DFT results

[rev-vdW-DF2] SiH₄(ads) → SiH₃(ads) + H(ads) on Rh(111) at a Cl precoverage of 4.0 nm⁻², surface cell area 1.01 nm² (remark: this method missed its lab check on clean surfaces' barriers; any barrier to entering the layer is left out; no saddle was found on the path; further bonds break past the saddle): energy of the proposed path's top relative to the gas-phase reactant = -0.41 eV
[r2SCAN on r2SCAN+rVV10 geometries] dehydrated amorphous SiO₂ with strained, exposed Si sites and 1.4 free OH/nm², O atom (in CHO2; bonded to C; accepting an H bond from O) of reacted HCOOH (split into CHO2 (on Si) and H (on O)), adsorbate coverage of 0.69 per nm² (remark: one small patch, and a learned potential made the glass; the surface is metastable, as it has a lower form; other products may be lower): Bader charge of O (ground state) = -1.18 e, Bader charge of O (with the core hole, counting its charge) = -0.65 e, adsorbate's gain of Bader electrons with the core hole (which overstates the charge transfer) = 0.11
[HSE06 on r2SCAN geometries] InGaZnO₄ in a low-density amorphous state at 5.24 g/cm³, Ga atom (neighbours O at 1.81, 1.84, 1.85 and 1.88 Å; nearest metal Ga at 3.04 Å; 4.34 Å from the defect) at an O vacancy (charge +1; the missing O was bonded to 2 Ga and 1 Zn; nearest metals Ga at 1.7 Å, Ga at 1.8 Å, Zn at 3.3 Å, Ga at 3.9 Å and In at 3.9 Å) (remark: a learned potential made the glass; this form is never the stable one in HSE06): net s spin on the atom (in its PAW sphere) = 0.005 electrons, net p spin on the atom (in its PAW sphere) = 0.004 electrons, net d spin on the atom (in its PAW sphere) = 0.001 electrons
[DFT-r2SCAN] an extra Al atom in organosilicate glass (SiCOH) with two methyl groups to three Si, charge +2, Fermi level at mid-gap, mean over cells' lowest sites (remark: not checked against measurements; the glass is a bond-switching model): solution energy (against bulk Al) = 3.55 eV, solution energy (against a free Al atom) = -0.04 eV
[optB88-vdW//rev-vdW-DF2] Ru₂Si₃ (Pbcn, #60) (remark: on a k-mesh that can miss the band edges): theoretical band gap = 0.54 eV; vs observed: band gap = 1.08 eV (orthorhombic, single crystal, from intrinsic conduction, high-temperature resistivity)
[DFT-HSE06] Sn-substitutional Ge in freestanding ML 1T-SnS₂ (remark: such values missed their lab check): transition level above valence band (-1/-2) = 3.12 eV, transition level below conduction band (-1/-2) = -0.59 eV, transition level relative to the vacuum level (-1/-2) = -4.32 eV, transition level above valence band (+2/0) = 0.38 eV, transition level below conduction band (+2/0) = 2.15 eV, transition level relative to the vacuum level (+2/0) = -7.06 eV
[collision-limit rate theory on CCSD(T)//ωB97X-D3(BJ)] gas-phase formation of ScBr₂Cl and Al(CH₃)₂Br from ScBr₃ and Al(CH₃)₂Cl via ligand exchange (remark: not checked against measurements; no saddle was found, and the real rate may be far lower; the pair may be trapped as a complex): log10 of an upper bound on the rate constant in cm³ molecule⁻¹ s⁻¹ (100 °C, high-pressure limit) = -9.8, log10 of an upper bound on the rate constant in cm³ molecule⁻¹ s⁻¹ (200 °C, high-pressure limit) = -9.7, log10 of an upper bound on the rate constant in cm³ molecule⁻¹ s⁻¹ (300 °C, high-pressure limit) = -9.7, log10 of an upper bound on the rate constant in cm³ molecule⁻¹ s⁻¹ (400 °C, high-pressure limit) = -9.6
[DFT-r2SCAN] monoclinic (P21/c) Hf0.75Zr0.25O2 with Ga on 6.25% of the cation sites and compensating vacancies on 1.56% of the O sites, stress-free, one quasi-random Hf23Zr7Ga2O63 cell (remark: not checked against measurements): mean optical permittivity = 4.56
[ωB97X-D3(BJ)] gaseous W(NH2NH)Cl4: dipole moment = 4.93 D
[transition-state theory on CCSD(T)//PBE0-D3(BJ)] gas-phase reaction Zr(tBu)(NMe2)3 → ZrH(NMe2)3 + Me2C=CH2 (remark: not checked against measurements): log10 of the high-pressure rate constant in s⁻¹ (200 °C) = -1.6, log10 of the high-pressure rate constant in s⁻¹ (300 °C) = 1.0, log10 of the high-pressure rate constant in s⁻¹ (400 °C) = 2.8
[transition-state theory on r2SCAN+rVV10] clean Cu(111), reaction MoCl5 → MoCl4* + Cl* at a full inhibitor layer of ethanol (bound by EtOH → C2H5O* + ½ H2; 4.7 per nm²), supercell area 1.48 nm², p_gas = 10 Pa (remark: not checked against measurements; an unconfirmed saddle; the inhibitors move aside, over an unknown barrier; the product can fall back, so it assumes a further step that takes 1 s; with estimated vibrations): log10 of the net rate per site in s⁻¹, ignoring competing reactions (250 °C) = -4.5, log10 of the net rate per site in s⁻¹, ignoring competing reactions (400 °C) = -3.4, log10 of the net rate per site in s⁻¹, ignoring competing reactions (550 °C) = -2.7
[scalar-relativistic r2SCAN] isolated system of two neutral scandium atoms, energetically lowest electronic state obtained: energy of the next electron configuration found above the lowest (0.25 Å apart) = 0.97 eV, energy of the next electron configuration found above the lowest (0.3 Å apart) = 0.79 eV, energy of the next electron configuration found above the lowest (0.35 Å apart) = 0.14 eV, energy of the next electron configuration found above the lowest (0.7 Å apart) = 0.50 eV, energy of the next electron configuration found above the lowest (0.8 Å apart) = 0.06 eV, energy of the next electron configuration found above the lowest (0.9 Å apart) = 0.25 eV
[B2GP-PLYP-D3(BJ)//ωB97X-D3(BJ)] dissociative (e,2e) reaction of gas-phase CF₃CH₂OH leading to atomic H and rearranged OCH₂CF₃⁺, parent molecule: 2,2,2-trifluoroethanol (remark: this method's mean absolute error is over its lab check's limit): thermochemical threshold energy at 0 K = 12.24 eV
[transition-state theory on r2SCAN+rVV10] amorphous TiO₂ film surface with an areal OH density of 4.1/nm², bis(ethylcyclopentadienyl)ruthenium adsorbed on a full inhibitor layer of bis(dimethylamino)dimethylsilane (bound by SiMe2(NMe2)2 + H* → SiC4H12N* + C2H7N; 2.0 per nm²), supercell area 1.46 nm², p_gas = 10 Pa (remark: not checked against measurements; one patch of a glass that a learned potential made; with estimated vibrations): log10 of the equilibrium fractional coverage by the intact molecule, ignoring reactions (250 °C) = -7.3
[r2SCAN+rVV10] uncovered (111) face of CoSi₂ with a terminal silicon–cobalt–silicon trilayer, surface Si atom (bonded to 4 Co and 2 Si, and to Zr of the adsorbate; 1.5 Å below the adsorbate-free surface's top heavy atom) beside reacted ZrCl4 (split into Cl3Zr (on Co and Si) and Cl (on Co and Si)), adsorbate coverage of 0.91 per nm² (remark: other products may be lower): shortest bond length Si-Co = 2.24 Å, longest bond length Si-Co = 2.30 Å, bond length Si-Si = 2.56 Å, bond length Si-Zr (to the adsorbate) = 3.07 Å
[ωB97M-V without VV10//ωB97X-D3(BJ)] gaseous SnH2(OH2), name: aquadihydridotin: dipole moment = 2.59 D
[r2SCAN+rVV10//PBE0-D3(BJ)] gas-phase reaction Mo3F15 → 3 MoF5 (remark: not checked against measurements; a ground state's spin is unsure): dissociation enthalpy at 298 K = 248.0 kJ/mol
[ωB97M-V/SMD//B3LYP-D4 with 12 explicit outer waters] [NbOCl₂(OH)(H₂O)₂] in water, octahedral coordination, spin singlet: total intrinsic atomic orbital charge on the outer waters = 0.29 e
[RPBE//rev-vdW-DF2] the reaction Ni(acac)* → Ni(CH3C(O)CHC(CH2)O)* + H* on Si-terminated NiSi2(111), acac: acetylacetonate (remark: this method puts whole depositions too far uphill): reaction energy (each species adsorbed separately) = 0.00 eV
[RPBE//rev-vdW-DF2] Al(CH3CH(CH2)CH3)Br2 adsorbed on Al-terminated Al3Ti(110) (remark: the same calculation in rev-vdW-DF2 missed its lab check): adsorption energy (negative if bound) = -0.80 eV, formation energy (against Al(s), HBr(g), CH4(g) and H2(g)) = 0.25 eV
[ωB97M-V//r2SCAN+rVV10] otherwise H-covered Si(001)-2×1, reaction SnCl4(g) → SnCl3* + Cl* (dissociative adsorption) at the two atoms of one dimer (bare Ge and bare Ge), 2.36 nm² cell (remark: not checked against measurements): reaction energy (from the separated reactants to the product) = -2.82 eV
[CCSD(T) with measured sublimation enthalpies] reaction Ru(C2H5)Cp(CO)2(g) + 7 NH3(g) → Ru(s) + 7 HCN(g) + 2 CO(g) + 12 H2(g): reaction enthalpy at 298 K = 12.85 eV
[r2SCAN on r2SCAN+rVV10 geometries] pristine (-111) facet of m-HfO₂, Hf atom (in C9H17HfN2; bonded to 2 N and 5 C, and to 3 O of the surface) of the adsorbed product of the step HfCp(NMe2)3 → Hf(C5H5)(NMe2)2* + NMe2*, adsorbate coverage of 0.76 per nm² (remark: the product may have lower forms): Bader charge of Hf (ground state) = 2.41 e, Bader charge of Hf (with the core hole, counting its charge) = 2.39 e, adsorbate's gain of Bader electrons with the core hole (which overstates the charge transfer) = 0.38
[ωB97M-V//ωB97X-D3(BJ)] F-atom loss on electron ionization of gaseous IrF₃(OH) (products: IrF₂(OH)⁺ + F + 2 e⁻) (remark: not checked against measurements): thermochemical threshold energy at 0 K = 13.57 eV
[PBEsol ΔSCF on r2SCAN+rVV10 geometries] hydroxylated w-ZnO(0001) with a bridging OH coverage of 5.6 nm⁻², Ga atom (in C2H6Ga; bonded to 2 C, and to 2 O of the surface) of the adsorbed product of the step O-H* + GaMe3 → O-GaMe2* + CH4, adsorbate coverage of 0.92 per nm² (remark: not checked against measurements; the slab has an unscreened polarization field; the product may have lower forms): core-level Ga 2p3/2 binding-energy shift (relative to Ga bonded to 3 C in gaseous GaMe3) = -3.46 eV
[r2SCAN-D4/SMD//B3LYP-D4] Si-O bond scission in Si(OSiH₃)₂(CH₃)-OSiH₃ (low-k OSG cluster model) by aqueous HF in the presence of HCl, 3 extra explicit H2O, [preassociated etchant] = 1 M, associative mechanism (remark: this method missed its lab check; in ωB97M-V/SMD it lies below a neighboring minimum, so is no barrier from that side): Gibbs energy of the second transition state relative to the separated reactants (Si-O breaks, 25 °C) = 59.3 kJ/mol
[RPBE//rev-vdW-DF2] SiH₂I₂(a) → SiHI₂(a) + H(a) on the Si-terminated (112) face of the tetragonal polymorph of MoSi₂ (remark: the reactant is unbound in this method, so this means little): activation barrier from the adsorbed reactant = 0.32 eV
[PBEsol on HSE06 geometries] wurtzite AlN (P63mc), Cl on N's site, charge -1, spin 1/2, about Cs symmetry, nucleus: Al with 4 N at 1.83 to 1.90 Å, 5.22 Å from the atom with the most spin, mean of 4 alike: quadrupole coupling eQVzz/h of ²⁷Al = -3.51 MHz, net spin on the atom (in its Voronoi cell) = 0.005 electrons
[ωB97M-V/SMD//B3LYP-D4 with no outer waters] ligand-exchange equilibrium [Ga(H₂O)₆]³⁺ + C₅H₇O₂⁻ ⇄ [Ga(C₅H₇O₂)(H₂O)₄]²⁺ + 2 H₂O in aqueous medium, ligand, in any protonation state: acetylacetonate (remark: this method missed its lab check; the method's mean absolute error on like measurements is 8.1 log units): log10 of the binding constant at 25 °C = 24.5, standard Gibbs energy of reaction at 25 °C = -139.8 kJ/mol
[RPBE on rescaled PBEsol geometries] NTi (Fm-3m, #225), close-packed B-type step (triangular microfacet) on the N-terminated (111) surface, vicinal (221), terrace width = 8.6 Å, step height = 1 layer, unreconstructed, minimum-energy edge termination (PBEsol, midpoint μ), CN_min = 3 (N), N deficit vs bulk + terraces = 0.67 atoms/period (remark: such dipoles came out smaller than the few measured ones): step dipole moment per period (positive if it lowers the work function) = 1.559 D
[ωB97M-V//ωB97X-D3(BJ)] gas-phase dissociation InMeI2⁻ → InMeI⁻ + I (remark: not checked against measurements): dissociation energy at 0 K = 2.29 eV
[r2SCAN+rVV10] Zn in place of Li at the 180° domain wall on (11-20) in R3c LiNbO3, the Y wall, charge +1, defect at (0.25, 0.25, 0.25) of the non-polar parent's rhombohedral cell, one defect per 82 Å² of wall (remark: not checked against measurements; uncorrected for its images' field, which can attract the wall): binding energy to the wall (positive if they attract) = 0.007 eV, size of its energy difference between the two domains = 0.001 eV